We ran r2SCAN+U on MnGaF5·2H2O (space group Imma) (remark: without LO-TO splitting) and found that its highest optical phonon frequency at Γ is 3629 1/cm. When β-Rb2CO3 (space group Pnma) is calculated with r2SCAN (remark: without LO-TO splitting), the highest optical phonon frequency at Γ is 1461 1/cm.